Calculated properties

RPA@r2SCAN gives YSH in P63/mmc a formation energy per atom of -1.82 eV per atom.